Cs2TeCl2Br4 (space group I4/mmm) was studied in r2SCAN, where its transverse sound velocity vt of the polycrystalline aggregate equals 1.282 km/s and its Debye temperature from elastic constants equals 128.4 K.
TaPt (space group Pmma) was studied in r2SCAN, where its transverse sound velocity vt of the polycrystalline aggregate equals 2.321 km/s and its Debye temperature from elastic constants equals 305.9 K.